First-principles data

rhombohedral ZrNb₃C₄ in R3̄m, no. 166, ε_biax = -1% in the (0001) plane / DFT (PBEsol) / volume: 11.2 Å³ per atom
trigonal titanium orthosilicate (TiSiO₄) in P321, no. 150 / MACE-MPA-0 (machine-learned potential) / volume: 19.0 Å³ per atom
monoclinic SnGe₂O₆ in C2, no. 5, ε_biax = -1.2% in the (001) plane / PET-OMat-S (machine-learned potential) / volume: 15.4 Å³ per atom
Hg2SSe in P3m1 / DFT (PBE) / volume: 28.9 Å³ per atom
chalcopyrite CdGeAs2 in I-42d, +0.75% biaxial strain in the (001) plane / SCAN / volume: 25.3 Å³ per atom
trigonal Sn₄C₃Ge in P3m1, no. 156 / rev-vdW-DF2 / volume: 19.0 Å³ per atom
monoclinic Zr₅CN₄ in C2/m, no. 12, ε_biax = -0.8% in the (100) plane / r2SCAN meta-GGA / volume: 12.2 Å³ per atom
Ba2CuTe3 in P-6 / r2SCAN meta-GGA / volume: 48.6 Å³ per atom